{"formula": "HfWN2", "sg": "P-6m2, hexagonal", "xc": "GGA-PBEsol", "K0 [GPa]": 322}